* Rh₂MnSi [Pmma, No. 51]: r²SCAN density ρ 8.97 g/cm^3, ΔE vs. competing phases 41 meV/atom, atomization energy per atom 5.40 eV atom⁻¹, density of states at the Fermi energy 0.21 per eV per atom
* CaPt₂Be [P6₃/mmc, No. 194]: r2SCAN+rVV10 density ρ 10.35 g/cm^3, atomization energy per atom 5.24 eV atom⁻¹, density of states at the Fermi energy 0.35 per eV per atom
* RhPd₄Pt₃ [R3̄m, No. 166]: PBE density ρ 15.19 g/cm^3, atomization energy per atom 4.66 eV atom⁻¹, density of states at the Fermi energy 1.98 per eV per atom
* Co₂Mn₂O₅(OH)₃ [Pm, No. 6]: r2SCAN+rVV10 density ρ 5.21 g/cm^3, ΔE vs. competing phases 28 meV/atom, atomization energy per atom 4.66 eV atom⁻¹
* LiCaF3 [Pnma]: r²SCAN density ρ 3.20 g/cm^3, ΔE vs. competing phases 31 meV/atom, atomization energy per atom 5.04 eV atom⁻¹
* TlZnPO₄ [P2₁, No. 4]: r²SCAN density ρ 5.75 g/cm^3, ΔE vs. competing phases -24 meV/atom, atomization energy per atom 4.61 eV atom⁻¹
* tetragonal SmVO₄ [I4₁/amd, No. 141]: r²SCAN density ρ 5.22 g/cm^3, ΔE vs. competing phases -237 meV/atom
* Tl₂SnTeO₆ [P3̄1c, No. 163]: r²SCAN density ρ 6.80 g/cm^3, atomization energy per atom 3.96 eV atom⁻¹
* NbNiB [P-62m]: r²SCAN density ρ 8.13 g/cm^3, atomization energy per atom 6.28 eV atom⁻¹, density of states at the Fermi energy 0.56 per eV per atom
* ZnFe₂S₄ [I4̄, No. 82]: r²SCAN density ρ 3.51 g/cm^3, atomization energy per atom 3.85 eV atom⁻¹
* hexagonal ZrO: PBE density ρ 6.84 g/cm^3, atomization energy per atom 7.31 eV atom⁻¹, density of states at the Fermi energy 0.04 per eV per atom
* Ruddlesden-Popper Ba₂ZrO₄ [I4/mmm, No. 139]: r²SCAN density ρ 6.02 g/cm^3, ΔE vs. competing phases -9 meV/atom, atomization energy per atom 6.40 eV atom⁻¹
* AgXeF₉ [I4/m, No. 87]: r2SCAN+D4 density ρ 4.36 g/cm^3, ΔE vs. competing phases -25 meV/atom
* Sr₂CuGe₂O₇ [C2/c, No. 15]: r²SCAN density ρ 4.86 g/cm^3, ΔE vs. competing phases 56 meV/atom, atomization energy per atom 5.10 eV atom⁻¹
* Na₂AgCuF₆ [P2₁/c, No. 14]: r²SCAN density ρ 4.37 g/cm^3, ΔE vs. competing phases 0 meV/atom, atomization energy per atom 3.59 eV atom⁻¹
* Tl₂CuPdCl₆ [P2₁, No. 4]: r2SCAN+rVV10 density ρ 5.30 g/cm^3, atomization energy per atom 3.06 eV atom⁻¹
* Na₂WTcO₆ [P1̄, No. 2]: r²SCAN density ρ 5.71 g/cm^3, ΔE vs. competing phases 80 meV/atom, atomization energy per atom 5.40 eV atom⁻¹
* NbBS [P6₃/mmc, No. 194]: r2SCAN+rVV10 density ρ 5.36 g/cm^3, ΔE vs. competing phases -42 meV/atom, atomization energy per atom 6.46 eV atom⁻¹, density of states at the Fermi energy 0.10 per eV per atom
* Tl2WO4 [Fdd2]: PBE density ρ 6.90 g/cm^3, ΔE vs. competing phases 1 meV/atom, atomization energy per atom 5.22 eV atom⁻¹; vs lab value: Tl2WO4 (hexagonal): density = 7.854 g/cm³
* Cs₄Fe₅O₁₀ [C2, No. 5]: r2SCAN+U density ρ 4.53 g/cm^3, ΔE vs. competing phases 77 meV/atom
* Ba₂ZnAs₂ [Ibam, No. 72]: r2SCAN+rVV10 density ρ 5.39 g/cm^3, ΔE vs. competing phases -57 meV/atom, atomization energy per atom 3.62 eV atom⁻¹
* Ca₃Lu [Pm3̄m, No. 221]: r²SCAN density ρ 3.14 g/cm^3, ΔE vs. competing phases 177 meV/atom, atomization energy per atom 2.47 eV atom⁻¹, density of states at the Fermi energy 1.03 per eV per atom
* Zr₂AlSi₂ [Immm, No. 71]: r²SCAN density ρ 5.14 g/cm^3, atomization energy per atom 5.65 eV atom⁻¹, density of states at the Fermi energy 0.407 per eV per atom
* RbC₆F [P3m1, No. 156]: r2SCAN+rVV10 density ρ 2.84 g/cm^3, ΔE vs. competing phases 78 meV/atom, atomization energy per atom 6.65 eV atom⁻¹